Relaxed structures from a DFT study of Sc on Zr's site in HfZrO4 (P-1)

They can include metastable forms and reference structures, such as a clean host or a free molecule. Learned potentials proposed many of the starting structures, and made any amorphous part.

A periodic cell (Hf12O48ScZr11, charge -1), relaxed in r2SCAN:
72
Lattice="-6.0065 5.1987 -5.2178 -6.0416 -5.2094 -5.2139 -3.3502 0.0228 10.493" pbc="T T T"
O -8.509 -0.887 -7.01
Sc -10.244 0.212 -6.738
Hf -7.367 -2.38 -6.306
Hf -7.372 2.8 -6.29
O -9.07 1.75 -6.001
O -10.932 -1.288 -5.291
O -6.269 -3.936 -5.106
O -11.414 1.299 -5.056
O -6.256 1.272 -5.092
O -8.108 -1.751 -4.394
O -8.091 3.465 -4.393
Hf -9.844 -2.803 -4.116
Hf -9.811 2.37 -4.131
Zr -12.036 -0.213 -3.686
Zr -6.914 -0.234 -3.681
O -8.641 0.87 -3.395
O -10.46 -1.352 -2.686
O -5.319 -1.359 -2.712
O -5.337 3.826 -2.722
O -5.864 -3.84 -2.499
O -5.823 1.349 -2.473
O -10.946 1.353 -2.448
O -12.774 -0.867 -1.751
O -7.631 -0.884 -1.763
O -2.504 -0.866 -1.79
O -7.631 4.334 -1.764
Zr -14.508 0.23 -1.47
Zr -9.357 0.227 -1.473
Zr -4.239 0.226 -1.502
Hf -6.447 -2.417 -1.068
Hf -6.435 2.841 -1.064
O -8.2 -3.454 -0.777
O -8.166 1.747 -0.769
O -3.046 1.746 -0.797
O -10.037 -1.27 -0.071
O -4.898 -1.27 -0.097
O -5.367 1.28 0.138
O -10.492 1.293 0.162
O -7.224 -1.733 0.837
O -7.213 3.481 0.835
O -12.358 -1.736 0.853
Hf -8.944 -2.803 1.124
Hf -8.924 2.399 1.126
Zr -6.026 -0.223 1.543
Zr -0.875 -0.21 1.54
Zr -11.184 -0.208 1.592
O -7.78 -4.319 1.828
O -12.884 0.896 1.834
O -7.754 0.888 1.832
O -2.635 0.878 1.805
O -4.448 -1.354 2.517
O -9.551 -1.345 2.542
O -9.562 3.864 2.533
O -10.087 -3.828 2.772
O -10.055 1.375 2.782
O -4.939 1.373 2.752
O -6.746 -0.862 3.47
Zr -3.348 0.236 3.722
Zr -8.481 0.237 3.754
Hf -5.579 -2.38 4.173
Hf -5.565 2.835 4.17
O -7.304 -3.446 4.455
O -7.286 1.757 4.458
O -4.01 -1.264 5.136
O -9.142 -1.259 5.165
O -9.12 3.941 5.157
O -4.478 1.293 5.369
O -6.33 -1.724 6.072
Hf -8.053 -2.819 6.377
Hf -8.046 2.412 6.366
Zr -5.139 -0.206 6.779
O -6.869 0.897 7.065

A periodic cell (Hf12O48ScZr11, charge +1), relaxed in r2SCAN with forces of up to 0.45 eV/Å left:
72
Lattice="-6.0065 5.1987 -5.2178 -6.0416 -5.2094 -5.2139 -3.3502 0.0228 10.493" pbc="T T T"
O -8.542 -0.904 -7.027
O -9.157 1.757 -6.887
Sc -10.378 0.039 -6.715
Hf -7.4 -2.398 -6.293
O -10.967 -1.337 -5.283
O -6.291 -3.93 -5.102
O -11.244 1.285 -5.078
O -6.278 1.28 -5.117
O -8.18 3.329 -4.554
O -8.123 -1.758 -4.388
Hf -9.853 -2.823 -4.103
Hf -4.789 -2.765 -4.1
Hf -9.911 2.443 -3.974
Zr -12.036 -0.234 -3.667
Zr -6.96 -0.208 -3.682
O -8.695 0.875 -3.453
O -10.472 -1.353 -2.679
O -5.347 -1.336 -2.686
O -5.353 3.838 -2.737
O -5.851 -3.886 -2.541
O -5.836 1.347 -2.488
O -10.972 1.358 -2.397
O -7.682 4.248 -1.853
O -12.807 -0.929 -1.797
O -7.654 -0.906 -1.777
O -2.468 -0.814 -1.785
Zr -9.371 0.202 -1.47
Zr -4.237 0.226 -1.494
Zr -14.487 0.243 -1.445
Hf -6.428 -2.416 -1.079
Hf -6.472 2.798 -1.071
O -8.174 1.711 -0.763
O -3.062 1.745 -0.775
O -8.126 -3.533 -0.743
O -10.022 -1.291 -0.061
O -4.867 -1.302 -0.079
O -5.38 1.257 0.138
O -10.479 1.269 0.199
O -7.205 -1.729 0.797
O -12.414 -1.608 0.835
O -7.252 3.53 0.788
Hf -8.907 -2.818 1.128
Hf -8.908 2.391 1.123
Zr -0.944 -0.251 1.492
Zr -11.087 -0.252 1.614
Zr -6.042 -0.22 1.551
O -2.658 0.836 1.796
O -7.698 -4.245 1.916
O -7.711 0.911 1.863
O -12.623 1.252 2.202
O -9.553 -1.338 2.54
O -9.549 3.866 2.534
O -4.473 -1.345 2.577
O -10.045 -3.819 2.783
O -9.988 1.363 2.776
O -4.929 1.363 2.779
O -6.801 -0.96 3.447
Zr -3.345 0.229 3.744
Zr -8.45 0.232 3.777
Hf -10.635 2.861 4.093
Hf -5.565 2.84 4.183
Hf -5.602 -2.39 4.26
O -7.252 1.723 4.51
O -7.211 -3.621 4.713
O -9.15 3.943 5.145
O -9.15 -1.278 5.185
O -4.034 -1.275 5.158
O -4.449 1.308 5.386
O -6.401 -1.634 6.07
Hf -8.05 2.406 6.365
Zr -5.149 -0.173 6.786
O -6.847 0.962 7.103

A periodic cell (Hf12O48ScZr11, charge +3), relaxed in r2SCAN with forces of up to 0.51 eV/Å left:
72
Lattice="-6.0065 5.1987 -5.2178 -6.0416 -5.2094 -5.2139 -3.3502 0.0228 10.493" pbc="T T T"
Sc -10.531 0.154 -6.78
O -8.389 -0.226 -6.595
Hf -7.281 -2.495 -6.223
O -8.714 1.11 -6.164
O -10.972 -1.296 -5.309
O -6.301 -3.924 -5.125
O -11.302 1.326 -5.115
O -6.219 1.283 -5.111
O -8.178 3.369 -4.535
O -8.121 -1.742 -4.405
Hf -9.874 -2.786 -4.13
Hf -9.912 2.431 -4.005
Zr -12.033 -0.213 -3.694
Zr -6.9 -0.201 -3.691
O -8.644 0.913 -3.425
O -5.33 -1.36 -2.683
O -10.462 -1.345 -2.703
O -5.369 3.823 -2.729
O -5.955 -3.852 -2.53
O -5.809 1.326 -2.486
O -10.973 1.359 -2.451
O -2.536 -0.998 -1.802
O -12.762 -0.884 -1.763
O -7.665 -0.901 -1.799
O -7.682 4.276 -1.829
Zr -14.467 0.222 -1.484
Zr -9.384 0.202 -1.499
Zr -4.228 0.198 -1.503
Hf -6.476 -2.395 -1.07
Hf -6.455 2.791 -1.081
O -3.057 1.833 -0.88
O -8.193 -3.477 -0.756
O -8.169 1.709 -0.779
O -10.038 -1.256 -0.064
O -4.891 -1.296 -0.073
O -10.506 1.298 0.139
O -5.357 1.27 0.117
O -7.262 -1.698 0.828
O -7.229 3.503 0.805
O -12.349 -1.694 0.953
Hf -8.982 -2.79 1.137
Hf -8.915 2.419 1.101
Zr -0.954 -0.255 1.502
Zr -6.036 -0.192 1.539
Zr -11.152 -0.102 1.531
O -7.74 -4.275 1.826
O -7.741 0.906 1.834
O -2.67 0.856 1.751
O -12.911 0.901 1.889
O -9.525 3.872 2.545
O -9.764 -1.349 2.605
O -4.475 -1.348 2.553
O -10.011 1.401 2.719
O -10.059 -3.865 2.78
O -4.94 1.376 2.76
O -6.792 -0.889 3.46
Zr -3.364 0.242 3.735
Zr -8.483 0.232 3.763
Hf -10.561 2.838 4.144
Hf -5.603 -2.375 4.194
Hf -5.55 2.823 4.182
O -7.306 -3.463 4.491
O -7.269 1.761 4.475
O -4.024 -1.259 5.146
O -9.12 -1.269 5.193
O -9.128 3.949 5.161
O -4.48 1.306 5.381
O -6.343 -1.733 6.087
Hf -8.073 -2.796 6.397
Hf -8.013 2.399 6.385
Zr -5.12 -0.21 6.785
O -6.844 0.877 7.071

A periodic cell (Hf12O48ScZr11, charge +2, atomic moments summing to 0.9 μB), relaxed in r2SCAN with forces of up to 0.61 eV/Å left:
72
Lattice="-6.0065 5.1987 -5.2178 -6.0416 -5.2094 -5.2139 -3.3502 0.0228 10.493" pbc="T T T"
O -8.556 -0.888 -7.023
O -9.134 1.756 -6.89
Sc -10.403 0.033 -6.707
Hf -7.392 -2.406 -6.299
O -10.972 -1.341 -5.282
O -6.302 -3.926 -5.111
O -11.245 1.285 -5.085
O -6.274 1.284 -5.119
O -8.182 3.339 -4.564
O -8.141 -1.744 -4.413
Hf -9.864 -2.822 -4.102
Hf -4.815 -2.76 -4.111
Hf -9.915 2.444 -3.978
Zr -12.037 -0.229 -3.67
Zr -6.962 -0.202 -3.688
O -8.692 0.882 -3.461
O -10.474 -1.352 -2.682
O -5.356 -1.339 -2.687
O -5.353 3.838 -2.73
O -5.845 -3.89 -2.547
O -5.836 1.343 -2.491
O -10.968 1.356 -2.4
O -7.691 4.24 -1.865
O -12.806 -0.934 -1.793
O -7.667 -0.921 -1.795
O -2.497 -0.864 -1.802
Zr -9.374 0.198 -1.471
Zr -4.264 0.215 -1.494
Zr -14.476 0.244 -1.443
Hf -6.433 -2.42 -1.076
Hf -6.479 2.796 -1.07
O -8.17 1.698 -0.76
O -3.051 1.721 -0.791
O -8.12 -3.544 -0.738
O -10.023 -1.287 -0.056
O -4.87 -1.304 -0.078
O -5.378 1.258 0.133
O -10.479 1.272 0.203
O -7.212 -1.715 0.794
O -7.26 3.541 0.784
O -12.414 -1.595 0.856
Hf -8.904 -2.818 1.126
Hf -8.902 2.395 1.123
Zr -6.04 -0.213 1.549
Zr -0.943 -0.246 1.494
Zr -11.06 -0.24 1.605
O -2.652 0.849 1.794
O -7.692 -4.235 1.926
O -7.702 0.919 1.876
O -12.601 1.299 2.213
O -9.56 -1.342 2.548
O -9.55 3.869 2.543
O -4.475 -1.344 2.574
O -10.051 -3.833 2.782
O -9.977 1.357 2.78
O -4.928 1.359 2.779
O -6.803 -0.97 3.453
Zr -3.348 0.226 3.747
Zr -8.44 0.231 3.783
Hf -10.595 2.854 4.107
Hf -5.558 2.834 4.184
Hf -5.596 -2.404 4.253
O -7.245 1.72 4.524
O -7.209 -3.622 4.723
O -9.155 -1.277 5.187
O -4.042 -1.278 5.162
O -9.141 3.949 5.155
O -4.446 1.311 5.384
O -6.413 -1.628 6.076
Hf -8.045 2.409 6.372
Zr -5.128 -0.162 6.78
O -6.839 0.956 7.11

A periodic cell (Hf24O96ScZr23, charge -1), relaxed in r2SCAN:
144
Lattice="4.2063 -10.4216 -5.2528 -4.2767 -10.3946 5.2606 -6.9153 -0.0147 -10.4522" pbc="T T T"
Zr -3.58 -10.649 -14.161
O -2.532 -9.067 -12.99
O -4.334 -11.305 -12.251
O -4.301 -6.107 -12.259
Sc -0.906 -10.22 -12.008
Hf -3.137 -12.8 -11.55
Hf -3.116 -7.644 -11.556
O -4.874 -13.891 -11.26
O -4.867 -8.683 -11.265
O -6.736 -16.903 -10.558
O -6.722 -11.702 -10.561
O -1.598 -11.718 -10.562
O -6.701 -6.498 -10.564
O -6.678 -1.294 -10.569
O -2.076 -9.127 -10.331
O -3.922 -17.366 -9.647
O -3.918 -12.157 -9.649
O -3.894 -6.958 -9.65
Hf -5.623 -13.237 -9.364
Hf -0.477 -8.056 -9.407
Hf -5.605 -8.036 -9.363
Hf -5.596 -2.829 -9.357
Hf -5.643 -18.461 -9.34
Zr -2.698 -10.64 -8.96
Zr -7.856 -15.852 -8.914
Zr -2.728 -15.852 -8.942
Zr -7.844 -10.644 -8.921
Zr -7.821 -5.441 -8.919
Zr -2.694 -5.449 -8.947
O -4.459 -14.75 -8.655
O -4.449 -9.551 -8.658
O 0.698 -9.556 -8.669
O -4.425 -4.346 -8.657
O -1.119 -11.777 -7.957
O -1.111 -6.577 -7.97
O -6.247 -1.392 -7.953
O -6.265 -16.974 -7.94
O -6.262 -11.777 -7.945
O -6.241 -6.578 -7.946
O -6.765 -14.266 -7.708
O -1.634 -14.264 -7.73
O -6.749 -9.067 -7.708
O -1.608 -9.072 -7.724
O -6.727 -3.873 -7.706
O -3.444 -16.484 -7.015
O -8.567 -11.291 -7.001
O -3.428 -11.294 -7.018
O 1.706 -11.299 -7.037
O -8.546 -6.089 -7
O -3.411 -6.096 -7.021
Zr -0.025 -10.198 -6.753
Zr -5.181 -15.398 -6.732
Zr -5.158 -10.199 -6.735
Zr -5.142 -4.995 -6.734
Hf -2.308 -18.025 -6.305
Hf -7.398 -12.804 -6.292
Hf -2.262 -12.803 -6.315
Hf -7.38 -7.606 -6.29
Hf -2.241 -7.607 -6.318
O -4.005 -19.071 -6.013
O -9.119 -13.879 -6.008
O -3.984 -13.875 -6.026
O -9.104 -8.671 -6.013
O -3.962 -8.679 -6.028
O 1.169 -8.677 -6.046
O -3.949 -3.48 -6.028
O -5.844 -16.889 -5.325
O -0.709 -16.9 -5.342
O -5.829 -11.697 -5.327
O -0.69 -11.697 -5.342
O -5.807 -6.494 -5.328
O -0.674 -6.495 -5.349
O -6.307 -14.338 -5.093
O -1.171 -14.343 -5.113
O -6.282 -9.132 -5.095
O -1.152 -9.141 -5.112
O -6.27 -3.939 -5.097
O -1.131 -3.944 -5.113
O -3.029 -17.353 -4.402
O -8.151 -12.162 -4.398
O -3.012 -12.154 -4.412
O 2.122 -12.162 -4.432
O -2.995 -6.953 -4.415
O 2.137 -6.956 -4.435
O -2.973 -1.755 -4.412
Hf -4.738 -13.224 -4.125
Hf 0.405 -13.233 -4.146
Hf -4.719 -8.026 -4.126
Hf 0.418 -8.031 -4.145
Hf -4.709 -2.807 -4.136
Zr -1.835 -15.841 -3.703
Zr -6.978 -10.633 -3.663
Zr -1.817 -10.638 -3.702
Zr -1.805 -5.433 -3.707
O 1.567 -14.751 -3.439
O -3.566 -14.739 -3.419
O -8.678 -9.529 -3.418
O -3.544 -9.537 -3.421
O 1.576 -9.547 -3.442
O -3.535 -4.335 -3.424
O -0.25 -16.975 -2.728
O -5.345 -11.769 -2.711
O -0.236 -11.774 -2.729
O -5.352 -6.56 -2.717
O -0.218 -6.568 -2.731
O -0.758 -19.462 -2.495
O -5.873 -14.256 -2.477
O -0.736 -14.259 -2.491
O -5.844 -9.051 -2.475
O -0.726 -9.055 -2.493
O -0.703 -3.855 -2.495
O -2.555 -16.484 -1.779
O -7.651 -11.291 -1.769
O -2.536 -11.284 -1.781
O -2.524 -6.08 -1.784
Zr -4.293 -15.391 -1.501
Zr 0.849 -15.391 -1.512
Zr -4.272 -10.188 -1.5
Zr 0.863 -10.189 -1.52
Zr -4.26 -4.983 -1.505
Zr 0.889 -4.99 -1.522
Hf -1.385 -17.999 -1.074
Hf -6.512 -12.783 -1.065
Hf -1.373 -12.8 -1.076
Hf -1.355 -7.594 -1.078
Hf -1.335 -2.39 -1.077
O -3.093 -13.872 -0.79
O -3.075 -8.667 -0.792
O -3.057 -3.465 -0.794
O -4.931 -11.685 -0.089
O -0.3 -19.54 0.114
O -0.282 -14.334 0.124
O -5.392 -9.13 0.143
O -0.268 -9.13 0.123
O -0.246 -3.928 0.122
O -2.124 -12.15 0.825
O -2.105 -6.943 0.822
Hf -3.846 -13.224 1.112
Hf -3.829 -8.014 1.107
Zr -6.062 -10.628 1.55
O -2.674 -14.736 1.816
O -2.66 -9.53 1.811
O -4.475 -11.76 2.526
Zr -3.382 -10.174 3.735

A periodic cell (Hf24O96ScZr23, charge +1), relaxed in r2SCAN with forces of up to 0.13 eV/Å left:
144
Lattice="4.2063 -10.4216 -5.2528 -4.2767 -10.3946 5.2606 -6.9153 -0.0147 -10.4522" pbc="T T T"
Zr -3.612 -10.651 -14.183
O -2.479 -9.086 -13.029
O -4.325 -11.319 -12.27
O -4.302 -6.126 -12.257
Sc -1.02 -10.39 -11.985
Hf -3.095 -7.641 -11.568
Hf -3.178 -12.839 -11.549
O -4.879 -13.929 -11.25
O -4.806 -8.718 -11.249
O -6.731 -16.929 -10.558
O -1.628 -11.761 -10.555
O -6.717 -11.709 -10.562
O -6.687 -6.504 -10.558
O -6.692 -1.292 -10.571
O -1.9 -9.141 -10.364
O -3.974 -17.297 -9.678
O -3.937 -12.154 -9.657
O -3.857 -6.97 -9.657
Hf -5.705 -18.378 -9.351
Hf -5.639 -13.24 -9.358
Hf -5.588 -8.036 -9.356
Hf -5.602 -2.825 -9.366
Hf -0.562 -7.983 -9.269
Zr -2.742 -15.835 -8.951
Zr -2.705 -10.661 -8.953
Zr -7.881 -15.833 -8.909
Zr -7.839 -10.645 -8.921
Zr -7.82 -5.458 -8.921
Zr -2.716 -5.42 -8.943
O 0.653 -9.548 -8.755
O -4.459 -14.73 -8.641
O -4.416 -9.54 -8.648
O -4.414 -4.313 -8.646
O -1.122 -11.771 -7.968
O -6.236 -1.378 -7.961
O -6.281 -16.95 -7.932
O -6.261 -11.767 -7.939
O -6.236 -6.574 -7.944
O -1.132 -6.567 -7.935
O -6.769 -14.254 -7.705
O -1.617 -14.26 -7.739
O -6.734 -9.068 -7.695
O -1.626 -9.058 -7.706
O -6.736 -3.873 -7.711
O 1.695 -11.29 -7.06
O -3.403 -16.444 -7.021
O -8.593 -11.335 -7.043
O -3.425 -11.304 -7.032
O -8.593 -6.182 -7.035
O -3.424 -6.092 -7.023
O -4.077 -19.064 -6.905
Zr -0.033 -10.213 -6.764
Zr -5.168 -15.389 -6.732
Zr -5.153 -10.203 -6.735
Zr -5.155 -5.001 -6.73
Hf -7.399 -12.79 -6.293
Hf -2.255 -12.811 -6.319
Hf -7.378 -7.622 -6.262
Hf -2.257 -7.596 -6.286
O 1.16 -8.691 -6.063
O -9.094 -13.889 -5.973
O -3.981 -13.875 -6.027
O -3.958 -8.687 -6.02
O -3.951 -3.49 -6.017
O -9.003 -8.844 -5.789
O -0.719 -16.908 -5.366
O -0.685 -11.704 -5.354
O -5.813 -16.909 -5.315
O -5.815 -11.715 -5.315
O -5.821 -6.517 -5.326
O -0.67 -6.486 -5.342
O -1.172 -14.362 -5.119
O -6.308 -14.338 -5.09
O -6.266 -9.16 -5.07
O -1.144 -9.141 -5.111
O -6.276 -3.95 -5.102
O -1.126 -3.931 -5.107
O -3.103 -17.483 -4.572
O 2.125 -6.934 -4.466
O -2.997 -12.174 -4.412
O 2.109 -12.157 -4.447
O -8.199 -12.029 -4.411
O -2.989 -6.948 -4.411
O -2.984 -1.752 -4.419
Hf -4.712 -13.248 -4.136
Hf 0.4 -13.249 -4.144
Hf -4.689 -8.047 -4.133
Hf 0.414 -8.027 -4.147
Hf -4.705 -2.824 -4.131
Zr -1.868 -15.886 -3.747
Zr -1.794 -10.649 -3.709
Zr -1.787 -5.426 -3.699
Zr -6.864 -10.682 -3.643
O -3.583 -14.797 -3.451
O 1.58 -14.743 -3.424
O -3.509 -9.55 -3.425
O 1.589 -9.529 -3.438
O -3.522 -4.335 -3.421
O -8.401 -9.172 -3.043
O -0.276 -16.984 -2.748
O -5.339 -11.774 -2.719
O -0.217 -11.793 -2.728
O -5.338 -6.568 -2.725
O -0.206 -6.568 -2.725
O -0.755 -19.474 -2.506
O -5.859 -14.256 -2.467
O -0.759 -14.297 -2.512
O -5.765 -9.065 -2.486
O -0.71 -9.064 -2.489
O -0.697 -3.852 -2.489
O -2.601 -16.548 -1.856
O -7.666 -11.305 -1.785
O -2.521 -11.307 -1.797
O -2.522 -6.093 -1.792
Zr -4.285 -15.38 -1.486
Zr 0.838 -15.409 -1.535
Zr -4.225 -10.2 -1.491
Zr 0.874 -10.191 -1.513
Zr -4.234 -4.967 -1.511
Zr 0.891 -4.986 -1.509
Hf -6.408 -7.565 -1.166
Hf -1.409 -18.019 -1.093
Hf -1.358 -12.813 -1.086
Hf -1.339 -7.593 -1.079
Hf -1.34 -2.384 -1.088
Hf -6.522 -12.797 -1.048
O -3.079 -13.892 -0.791
O -3.049 -8.694 -0.77
O -3.053 -3.465 -0.794
O -4.937 -11.683 -0.092
O -0.307 -19.524 0.103
O -0.289 -14.347 0.117
O -5.41 -9.117 0.113
O -0.238 -9.126 0.126
O -0.241 -3.926 0.122
O -2.137 -12.121 0.796
O -2.12 -6.923 0.792
Hf -3.844 -13.206 1.114
Hf -3.821 -8.02 1.104
Zr -6.075 -10.615 1.533
O -2.668 -14.712 1.838
O -2.616 -9.465 1.878
O -4.481 -11.75 2.52
Zr -3.377 -10.186 3.744

A periodic cell (Hf12O48ScZr11, charge +1), relaxed in r2SCAN with forces of up to 0.23 eV/Å left:
72
Lattice="-6.0065 5.1987 -5.2178 -6.0416 -5.2094 -5.2139 -3.3502 0.0228 10.493" pbc="T T T"
Sc -10.488 0.166 -6.794
O -8.351 -0.231 -6.72
Hf -7.298 -2.456 -6.221
O -8.714 1.123 -6.164
O -10.961 -1.29 -5.311
O -6.312 -3.922 -5.127
O -11.299 1.32 -5.112
O -6.215 1.279 -5.102
O -8.162 3.347 -4.518
O -8.098 -1.775 -4.379
Hf -9.856 -2.786 -4.126
Hf -9.89 2.403 -4.007
Zr -12.039 -0.214 -3.687
Zr -6.931 -0.209 -3.686
O -8.662 0.89 -3.389
O -5.33 -1.359 -2.687
O -10.462 -1.349 -2.7
O -5.364 3.817 -2.728
O -5.952 -3.846 -2.522
O -5.816 1.333 -2.478
O -10.98 1.358 -2.442
O -2.527 -0.966 -1.786
O -7.643 -0.872 -1.769
O -7.671 4.285 -1.829
O -12.754 -0.865 -1.747
Zr -14.473 0.234 -1.484
Zr -9.368 0.215 -1.481
Zr -4.232 0.204 -1.504
Hf -6.483 -2.389 -1.067
Hf -6.457 2.801 -1.072
O -3.075 1.866 -0.894
O -8.204 -3.468 -0.767
O -8.178 1.734 -0.766
O -10.032 -1.26 -0.063
O -4.885 -1.298 -0.081
O -10.512 1.302 0.149
O -5.354 1.267 0.123
O -7.243 -1.728 0.842
O -7.212 3.492 0.818
O -12.333 -1.726 0.949
Hf -8.975 -2.796 1.139
Hf -8.904 2.413 1.106
Zr -0.957 -0.261 1.501
Zr -6.042 -0.208 1.54
Zr -11.194 -0.099 1.545
O -2.687 0.826 1.736
O -7.76 -4.301 1.823
O -12.967 0.856 1.815
O -7.746 0.886 1.829
O -4.47 -1.363 2.547
O -9.532 3.878 2.544
O -9.747 -1.35 2.598
O -9.998 1.418 2.718
O -10.071 -3.851 2.784
O -4.935 1.379 2.766
O -6.768 -0.857 3.473
Zr -3.357 0.244 3.729
Zr -8.474 0.243 3.758
Hf -5.612 -2.369 4.196
Hf -10.591 2.825 4.152
Hf -5.553 2.83 4.19
O -7.334 -3.424 4.463
O -7.276 1.774 4.473
O -4.019 -1.253 5.144
O -9.121 -1.256 5.188
O -9.134 3.948 5.158
O -4.481 1.299 5.385
O -6.326 -1.749 6.096
Hf -8.072 -2.797 6.387
Hf -8.008 2.391 6.384
Zr -5.132 -0.218 6.787
O -6.863 0.859 7.072

A periodic cell (Hf12O48ScZr11, charge +1), relaxed in HSE06 with forces of up to 0.29 eV/Å left:
72
Lattice="-6.0065 5.1987 -5.2178 -6.0416 -5.2094 -5.2139 -3.3502 0.0228 10.493" pbc="T T T"
O -8.555 -0.911 -7.047
O -9.163 1.736 -6.89
Sc -10.378 0.033 -6.717
Hf -7.403 -2.398 -6.296
O -10.974 -1.329 -5.285
O -6.29 -3.939 -5.103
O -11.237 1.276 -5.076
O -6.274 1.27 -5.113
O -8.173 3.348 -4.552
O -8.12 -1.74 -4.397
Hf -9.85 -2.823 -4.102
Hf -4.789 -2.766 -4.101
Hf -9.902 2.443 -3.976
Zr -12.04 -0.231 -3.666
Zr -6.962 -0.207 -3.681
O -8.68 0.878 -3.442
O -10.486 -1.34 -2.682
O -5.362 -1.327 -2.691
O -5.363 3.849 -2.737
O -5.843 -3.899 -2.542
O -5.823 1.334 -2.484
O -10.953 1.35 -2.396
O -7.699 4.241 -1.874
O -12.822 -0.933 -1.817
O -7.673 -0.912 -1.799
O -2.483 -0.82 -1.803
Zr -9.369 0.199 -1.473
Zr -4.233 0.222 -1.495
Zr -14.481 0.243 -1.448
Hf -6.429 -2.416 -1.079
Hf -6.478 2.798 -1.073
O -8.178 1.693 -0.757
O -3.065 1.727 -0.77
O -8.126 -3.553 -0.735
O -10.024 -1.28 -0.06
O -4.868 -1.296 -0.082
O -5.377 1.247 0.142
O -10.481 1.259 0.208
O -7.203 -1.71 0.789
O -12.412 -1.584 0.831
O -7.254 3.549 0.78
Hf -8.902 -2.822 1.128
Hf -8.908 2.39 1.125
Zr -0.943 -0.244 1.498
Zr -11.082 -0.253 1.621
Zr -6.046 -0.216 1.551
O -2.64 0.84 1.813
O -7.68 -4.238 1.934
O -7.694 0.917 1.883
O -12.62 1.253 2.238
O -9.565 -1.327 2.536
O -9.563 3.877 2.534
O -4.485 -1.337 2.566
O -10.033 -3.833 2.783
O -9.973 1.352 2.785
O -4.915 1.352 2.783
O -6.815 -0.958 3.431
Zr -3.343 0.225 3.741
Zr -8.446 0.231 3.778
Hf -10.635 2.867 4.097
Hf -5.567 2.843 4.183
Hf -5.608 -2.389 4.256
O -7.255 1.709 4.519
O -7.218 -3.628 4.708
O -9.152 3.955 5.145
O -9.151 -1.271 5.183
O -4.038 -1.265 5.153
O -4.447 1.299 5.388
O -6.397 -1.625 6.065
Hf -8.046 2.405 6.37
Zr -5.151 -0.172 6.788
O -6.832 0.964 7.121

A periodic cell (Hf12O48ScZr11, charge -1), relaxed in HSE06:
72
Lattice="-6.0065 5.1987 -5.2178 -6.0416 -5.2094 -5.2139 -3.3502 0.0228 10.493" pbc="T T T"
O -8.521 -0.891 -7.028
Sc -10.241 0.208 -6.74
Hf -7.369 -2.378 -6.307
Hf -7.373 2.801 -6.29
O -9.072 1.739 -5.996
O -10.936 -1.28 -5.292
O -6.266 -3.946 -5.104
O -11.414 1.292 -5.05
O -6.252 1.263 -5.088
O -8.104 -1.738 -4.397
O -8.088 3.479 -4.397
Hf -9.842 -2.805 -4.116
Hf -9.81 2.369 -4.131
Zr -12.039 -0.211 -3.685
Zr -6.917 -0.231 -3.681
O -8.626 0.873 -3.379
O -10.472 -1.34 -2.688
O -5.333 -1.347 -2.715
O -5.351 3.835 -2.725
O -5.853 -3.851 -2.496
O -5.81 1.337 -2.47
O -10.935 1.341 -2.447
O -12.789 -0.871 -1.768
O -7.646 -0.885 -1.78
O -2.518 -0.869 -1.806
O -7.646 4.332 -1.78
Zr -14.505 0.228 -1.472
Zr -9.356 0.226 -1.475
Zr -4.237 0.223 -1.503
Hf -6.449 -2.415 -1.068
Hf -6.436 2.843 -1.063
O -8.204 -3.467 -0.773
O -8.169 1.734 -0.765
O -3.049 1.732 -0.793
O -10.038 -1.261 -0.075
O -4.9 -1.261 -0.1
O -5.365 1.27 0.141
O -10.489 1.283 0.165
O -12.355 -1.722 0.849
O -7.221 -1.718 0.833
O -7.212 3.494 0.831
Hf -8.941 -2.804 1.125
Hf -8.923 2.397 1.126
Zr -6.029 -0.22 1.543
Zr -0.877 -0.207 1.541
Zr -11.186 -0.207 1.593
O -7.766 -4.317 1.844
O -7.739 0.891 1.849
O -2.62 0.88 1.822
O -12.867 0.898 1.85
O -9.562 -1.333 2.539
O -4.461 -1.341 2.515
O -9.574 3.876 2.53
O -10.075 -3.84 2.775
O -10.043 1.363 2.786
O -4.927 1.361 2.756
O -6.759 -0.864 3.454
Zr -3.346 0.235 3.72
Zr -8.479 0.235 3.752
Hf -5.58 -2.38 4.173
Hf -5.567 2.837 4.172
O -7.307 -3.459 4.459
O -7.29 1.743 4.463
O -4.013 -1.254 5.132
O -9.144 -1.25 5.162
O -9.123 3.95 5.153
O -4.475 1.284 5.373
O -6.327 -1.71 6.067
Hf -8.051 -2.822 6.379
Hf -8.044 2.412 6.367
Zr -5.142 -0.204 6.781
O -6.855 0.899 7.081
